Sc₃VRu₄ (space group P4/mmm) by HSE (remark: doubtful: it includes the strain energy of another functional's geometry) -> formation energy -0.7 eV per atom
SmAu₂Si₂ (space group I4/mmm), (100) surface plane, slab thickness = 4.3 Å by PBEsol+U+SOC -> total magnetic moment per atom 1.2 μ_B/atom
Mg₁₅Sb (space group P-6m2) by vdW-DF-cx -> D(E) averaged from about 0.4 eV below to about 0.4 eV above EF 0.408 states/eV per atom
SrYGa (space group P4/nmm), neutral Y-on-Sr antisite, 24-atom cell, from the pure elements by MACE-MPA-0 (machine-learned potential) -> formation enthalpy 0.3 eV
SrNiCu₂Ga₄ (space group R-3m), (10-10) surface plane, slab thickness = 3.6 Å by HSE03 -> D(E) averaged from about 0.2 eV below to about 0.2 eV above EF 0.359 states/eV per atom
europous chloride (space group Pnma) by HSE -> largest local spin magnetic moment μ_spin 6.936 Bohr magnetons
Ba3Au4 (space group Immm) by r2SCAN+D3(BJ) (remark: doubtful: it includes the strain energy of another functional's geometry) -> formation energy -0.8 eV per atom
dicobalt nitride, (100) film, thickness ≈ 8 Å by HSE -> calculated VBM–CBM gap 0.0 eV